DFT results

* Q³ α-cristobalite SiO2(101) surface (4.9 SiOH nm⁻²), band of the O-H stretch of OH bonded to Al (2 modes per cell) at the reacting site before the step Al-O-H* + Hf(NMe2)4 → Al-O-Hf(NMe2)3* + HNMe2 (earlier: AlMe3 monomer binds at O-H and loses Me as CH4, then H2O replaces the grafted group's Me with OH, releasing CH4 (twice)), cell area 1.6 nm²: r²SCAN+rVV10 average length of the stretching bonds 0.956 Å, longitudinal Cartesian force constant between the bonded atoms 52.0 eV/Å²
* amorphous ternary oxide containing indium and gallium in a mole ratio of 1 to 2, In atom (with a share of the trapped electrons; neighbours O at 2.13, 2.24, 2.27 and 2.44 Å; nearest metal In at 2.94 Å; 1.9 Å from the defect) at an O vacancy holding one H (charge -1; as H on metal; the missing O was bonded to 2 In and 1 Ga; nearest metals In at 1.9 Å, In at 1.9 Å, Ga at 1.9 Å, In at 3.3 Å and Ga at 3.5 Å): HSE06 ΔSCF on r²SCAN geometries (remark: not checked against measurements; a learned potential made the glass; metals trap two of the electrons, and in HSE06 such forms are almost never as stable as charge +1; without the cell's charged background, about 0.2 eV higher per unit of positive charge) indium 3d core-level binding energy minus its mean value in the film without defects -0.44 eV